{"compound": "FePbTeO6", "space_group": "P-31m", "method": "PBEsol", "atomic volume [Å^3/atom]": 14.9}
{"compound": "InCuSeS", "space_group": "#9", "method": "r²SCAN", "atomic volume [Å^3/atom]": 22.8}